| formula | symmetry | case | method | remark | result |
|---|---|---|---|---|---|
| Ge13Si | R3 | neutral germanium monovacancy (VGe) (site 2 of 5), 42-atom host supercell | HSE06 hybrid DFT | - | calculated maximum bandgap in the neighbourhood of the Fermi energy 0.244 eV; calculated energy of the lowest unoccupied state relative to the highest occupied state 0.000 eV |
| SrSnS2 | P21/m | (100) surface, 4.2 Å film | SCAN+rVV10 | - | valence band maximum below the vacuum level 4.61 eV |
| Pd5ScAs | P4/mmm | silicon substituting for arsenic (SiAs), substituted fraction x = 1/4 | HSE06 hybrid DFT | - | substitutional energy -0.78 eV |
| SnZnBa | P6_3/mmc | (11-20) surface, 9.3 Å thick layer | GGA-PBEsol | - | valence band maximum below the vacuum level 3.17 eV |
| AlCuIrHf | F-43m | (110) surface, 8.8 Å thick layer | HSE06 hybrid DFT | doubtful: it includes the strain energy of another functional's geometry | γ_surf 1.79 J m⁻² |
| Al3Ga5P2As6 | Pm | neutral arsenic antisite on the phosphorus site (AsP) (next to 1 Al and 3 Ga), 32-atom host supercell | HSE06 hybrid DFT | - | calculated maximum bandgap in the neighbourhood of the Fermi energy 1.901 eV; calculated energy of the lowest unoccupied state relative to the highest occupied state 1.901 eV |
| AlP3 | - | film with its surfaces parallel to the (10-11) planes, roughly 10 Å in thickness, outermost Al sites occupied by In | HSE06 hybrid DFT | - | calculated band gap 0.68 eV |
| CaTaNi6 | P4/mmm | - | GGA-PBEsol | - | atomic volume 12.6 Å³/atom |
| SnAuAgS2Te | Cc | - | HSE06 hybrid DFT | doubtful: it includes the strain energy of another functional's geometry | ΔH_mix relative to Ag2SnS2Te (Cmc21) and Au2SnS2Te (Cmc21) 9.967 meV per atom |
| Mo2Ti2NbS10 | Cm | neutral sulfur monovacancy (VS) (site 4 of 10), 30-atom host supercell | vdW-DF-cx | - | DOS within ~0.4 eV of EF 0.475 states/eV per atom |
| ScBiSe3 | P21/m | (010) surface, 3.9 Å film | GGA-PBEsol | - | electron affinity 3.88 eV |
| ordered W0.75Mo0.25C | Imm2 | (100) surface, 5.8 Å thick layer | r2SCAN+SOC | - | DOS within ~0.2 eV of EF 0.519 states/eV per atom |